With DFT (r2SCAN), we obtain for orthorhombic Sc6IrZn5 intermetallic [Cmmm] a DOS at the Fermi level of 0.56 per eV per atom.
Calculations on Ca4AuBi [P21/m] with DFT (r2SCAN) yield a DOS at the Fermi level of 0.34 per eV per atom.
Calculations on monoclinic Ni2PdPt2 intermetallic [C2/m] with DFT (r2SCAN) yield a DOS at the Fermi level of 0.89 per eV per atom.
With DFT (r2SCAN), we obtain for TiNiAl2 [P4/mmm] a DOS at the Fermi level of 0.44 per eV per atom.